- LaMnSiN3 (space group Cm, #8), transition: Néel: r²SCAN linear response, mean field mean-field Néel temperature by linear response 1119 K
- KCoO2 (space group I-42d, #122), transition: Néel: PBE+U linear response, mean field mean-field Néel temperature by linear response 1086 K
- Ni4FeO5 (space group C2/m, #12): r²SCAN linear response, mean field mean-field Néel temperature by linear response 565 K
- Cr2CCl2 (space group P-3m1, #164), transition: Néel: r²SCAN linear response, mean field mean-field Néel temperature by linear response 2324 K
- KFePdF6 (space group P42/mmc, #131): r²SCAN linear response, mean field mean-field Néel temperature by linear response 781 K